r2SCAN+rVV10 gives zinc-blende LiI a net magnetic moment of 0.0 μB per atom.
r2SCAN gives NiGe₄ [No. 2] a net magnetic moment of 0.0 μB per atom.
r2SCANh predicts that LiGaS₂ [No. 122] has a net magnetic moment of 0.0 μB per atom.
r2SCAN predicts that Pt3O4 [Cmmm] has a net magnetic moment of 0.1 μB per atom.